Simulation summary

r²SCAN+rVV10 run on amorphous Si₃N₄ surface with 4.3 NH₂ nm⁻² and 4.3 NH nm⁻², reaction [C5H7O2]* + Ru(cymene)(chd) → [C5H7O2]Ru(cymene)* + chd (Ru(cymene)(chd) = (1,3-cyclohexadiene)(p-cymene)ruthenium) at a full inhibitor layer of acetylacetone (enol) (bound by Hacac + NH2* → C5H7O2* + NH3; 3.4 per nm²), less one molecule per cell,, simulation cell cross-section 1.16 nm² (remark: not checked against measurements; from a constrained structure, not a true saddle; its edge-sharing tetrahedra may be unusually reactive; one patch of a glass that a learned potential made; the products lie above the transition state; the slab has a lower form) finished: transition-state energy referenced to the reactants at infinite separation = 1.85 eV
rev-vdW-DF2//r²SCAN+rVV10 run on a-Al₂O₃ slab with 7.2 surface OH per nm², reaction [C4H9O3P]H* + Hf(NMe2)4 → [C4H9O3P]Hf(NMe2)3* + HNMe2 (Hf(NMe2)4 = tetrakis(dimethylamido)hafnium) at a full inhibitor layer of butylphosphonic acid (bound by BuPO3H2 + OH* → PC4H10O3* + H2O; 5.4 per nm²), simulation cell cross-section 1.11 nm² (remark: not checked against measurements; one patch of a glass that a learned potential made; the reference layer relaxed to a lower form; the slab has a lower form; the top may be a constrained point on the way into the layer) finished: transition-state energy referenced to the reactants at infinite separation = 0.44 eV